First-principles data

r²SCAN gives an O atom (bonded to 2 In and 1 Ga; 3.09 Å from the defect) at an O vacancy (charge +2; the missing O was bonded to 3 In; nearest metals In at 2.7 Å, In at 2.7 Å, Ga at 2.8 Å, In at 2.9 Å and In at 3.2 Å) in amorphous In-Ga oxide (In:Ga = 1:1) (remark: such values missed their lab check; a learned potential made the glass) a nuclear quadrupole coupling constant C_Q of ¹⁷O of 5.18 MHz and an EFG tensor asymmetry of 0.62.